BeGeAs2 [I-42d], (110) surface, 11.4 Å film
functional: DFT (PBEsol)
valence band maximum below the vacuum level: 4.99 eV

trigonal Po3Ra2Sr [P-3m1], (10-10) facet, 4.4-Å-thick slab
functional: hybrid DFT (HSE06)
valence band maximum below the vacuum level: 4.61 eV

monoclinic ordered Sn0.5Ge0.5SSe [P21/m], 2D sheet, 3-layer-thick film
functional: EV93
remark: doubtful
valence band maximum below the vacuum level: 5.92 eV

monoclinic ordered W0.4Mo0.6S1.8Se0.2 [Cm], 2D sheet, 1L nanosheet
functional: DFT (LDA)
remark: doubtful
valence band maximum below the vacuum level: 5.95 eV

rhombohedral Li2Na2PbSb2 [R-3m], (10-11) facet, 8.4-Å-thick slab
functional: PBEsol+D3(BJ)
valence band maximum below the vacuum level: 3.80 eV

orthorhombic F8MgSrZn2 [Cmmm], (010) facet, 10.6-Å-thick slab
functional: HSEsol
valence band maximum below the vacuum level: 9.09 eV

ScSe2, neutral vacancy on the Se sublattice (V(Se)) (3-fold site) in a sheet, cell size N_atoms = 36
functional: HISS
valence band maximum below the vacuum level: 6.79 eV

ordered BiSbS1.5Se1.5, 2D sheet
functional: DFT (r2SCAN)
remark: doubtful
valence band maximum below the vacuum level: 5.69 eV

CdZn2S3 [Imm2], (100) surface, 7.7 Å film
functional: DFT (PBEsol)
valence band maximum below the vacuum level: 6.03 eV

rhombohedral ordered Hg0.4Zn0.6Se0.2Te0.8 [R3m], (11-20) facet, 8.7-Å-thick slab
functional: HISS
valence band maximum below the vacuum level: 5.93 eV

tetragonal GeO4Ti [I-4m2], (100) facet, 3.7-Å-thick slab
functional: DFT (PBEsol)
valence band maximum below the vacuum level: 8.18 eV

orthorhombic BaCrO4 (barium chromate) [Cmcm], (001) facet, 15.9-Å-thick slab
functional: DFT (PBEsol)
valence band maximum below the vacuum level: 6.92 eV

Li2O [Fm-3m], (311) surface, 5.5 Å film
functional: DFT (LDA)
valence band maximum below the vacuum level: 3.95 eV

In2Ga3As3Sb2 [Cm], (010) surface, 8.5 Å film
functional: hybrid DFT (HSE06)
valence band maximum below the vacuum level: 5.12 eV

orthorhombic Sb2OS2 (antimony oxysulfide) [Cmc21], (100) facet, 5.8-Å-thick slab
functional: TASK
remark: doubtful: the cells may differ in a second way, such as a distortion that only some of them made, so their differences needn't come from the stated change
valence band maximum below the vacuum level: 5.20 eV

CoAsO4 [Imma], (110) surface, 6.0 Å film
functional: DFT (LDA)
valence band maximum below the vacuum level: 6.26 eV

CsHg2GaTe4 [I222], (001) surface, 18.9 Å film
functional: HSEsol
valence band maximum below the vacuum level: 5.81 eV

trigonal S5TeZr3 [P31m], 2D sheet, 3-layer-thick film
functional: rVV10
remark: doubtful
valence band maximum below the vacuum level: 5.96 eV

YAgS2 [P2/m], (100) surface, 13.0 Å film
functional: hybrid DFT (HSE06)
valence band maximum below the vacuum level: 5.50 eV

ScTlGeCl6 [P312], (11-20) surface, 10.0 Å film
functional: hybrid DFT (HSE06)
valence band maximum below the vacuum level: 7.29 eV

trigonal Hf2S6Sn [P-31m], 2D sheet, 1L nanosheet
functional: optB88-vdW
valence band maximum below the vacuum level: 7.01 eV

cubic F6NaRb2Rh [Fm-3m], (110) facet, 12.0-Å-thick slab
functional: DFT (PBEsol)
valence band maximum below the vacuum level: 4.89 eV

hexagonal AcAt3 [P63/m], (0001) facet, 12.3-Å-thick slab
functional: DFT (r2SCAN)
valence band maximum below the vacuum level: 5.82 eV

orthorhombic BeP2Sr2 [Cmc21], (100) facet, 5.9-Å-thick slab
functional: hybrid DFT (HSE06)
valence band maximum below the vacuum level: 4.15 eV